Computed values

PBEsol gives HfRuBi [P-62m, hexagonal] (at 2 GPa) a cell volume per atom of 19.2 Å³ per atom. PBE predicts that Cd2TiGeO6 [R3, rhombohedral] (+1% biaxial strain in the (0001) plane) has a cell volume per atom of 12.2 Å³ per atom. SevenNet-l3i5 (machine-learned potential) gives Lu3TaO7 [Cmmm, orthorhombic] a cell volume per atom of 13.0 Å³ per atom. EAM (force field) gives FeCo9 [Amm2] a cell volume per atom of 11.2 Å³ per atom.